{"formula": "BaNiSc2S4", "sg": "Cmcm", "xc": "HSE06 hybrid DFT", "calculated band-gap energy [eV]": 0.67}
{"formula": "C16H19NO3", "sg": "P-1", "xc": "HSE06 hybrid DFT", "calculated band-gap energy [eV]": 4.81}
{"formula": "orthorhombic TaMnB2", "sg": "Pnma, No. 62", "xc": "r2SCAN meta-GGA", "calculated band-gap energy [eV]": 0.00}
{"formula": "triclinic Y2MgCrO6", "sg": "P-1, No. 2", "xc": "r²SCAN+U", "calculated band-gap energy [eV]": 0.91}
{"formula": "LaRhSn2", "sg": "Cmcm", "xc": "r2SCAN meta-GGA", "calculated band-gap energy [eV]": 0.00}
{"formula": "tetragonal Rb4ScSbCl12", "sg": "P4/mmm, No. 123", "xc": "HSE06 hybrid DFT", "calculated band-gap energy [eV]": 2.16}
{"formula": "NiAlAtO6", "sg": "P42nm", "xc": "HSE06 hybrid DFT", "calculated band-gap energy [eV]": 1.03}
{"formula": "Ra4PbSe5", "sg": "I4", "xc": "r²SCAN+rVV10", "calculated band-gap energy [eV]": 2.68}
{"formula": "W2NiIr", "sg": "Pmm2", "xc": "r2SCAN meta-GGA", "calculated band-gap energy [eV]": 0.00}
{"formula": "rhombohedral KCd4P3", "sg": "R-3m, No. 166", "xc": "HSE06 hybrid DFT", "calculated band-gap energy [eV]": 0.62}
{"formula": "monoclinic Tl3InO3", "sg": "P21/m, No. 11", "xc": "HSE06 hybrid DFT", "calculated band-gap energy [eV]": 1.45}
{"formula": "monoclinic K2TiSi6O15", "sg": "Cc, No. 9", "xc": "HSE06 hybrid DFT", "calculated band-gap energy [eV]": 5.48}